Q: What does RPBE ΔSCF on r2SCAN+rVV10 geometries give for a surface Ir atom (bonded to 9 Ir, and to Br of the adsorbate; 0.1 Å above the adsorbate-free surface's top heavy atom; one of 5 alike) beside reacted SiBr4 (split into Br2Si (on Ir) and 2 × Br (on Ir)) on clean Ir(111) (coverage 0.98 per nm²) (remark: its lab check passed, but had no case like this; other products may be lower)?
A: The Ir 4f7/2 BE (vs. E_F, one-point calibration to experiment) is 60.48 eV and the Ir 4f7/2 relative binding energy (substrate line set to zero) is -0.32 eV.